DFT results

[r²SCAN+rVV10] slab model of the monoclinic ZrO₂ (011) surface (P21/c, free-standing, 8 cation layers), with 4 H2O taken up on each face per 38 Å² cell (remark: not checked against measurements): ⟨q_Bader⟩ of cations in cation layer 1 (surface layer = 1, average of both faces) = 2.70 e, ⟨q_Bader⟩ of cations in cation layer 2 (surface layer = 1, average of both faces) = 2.68 e, ⟨q_Bader⟩ of cations in cation layer 3 (surface layer = 1, average of both faces) = 2.67 e, ⟨q_Bader⟩ of cations in cation layer 4 (surface layer = 1, average of both faces) = 2.67 e
[r²SCAN+rVV10] free-standing (010) slab of polar orthorhombic (Pca21) HfO₂ with 8 cation layers, polar axis c, with 2 H2O taken up on each face per 26 Å² cell (remark: not checked against measurements): ⟨q_Bader⟩ of cations in cation layer 1 (surface layer = 1, average of both faces) = 2.66 e, ⟨q_Bader⟩ of cations in cation layer 2 (surface layer = 1, average of both faces) = 2.66 e, ⟨q_Bader⟩ of cations in cation layer 3 (surface layer = 1, average of both faces) = 2.66 e, ⟨q_Bader⟩ of cations in cation layer 4 (surface layer = 1, average of both faces) = 2.66 e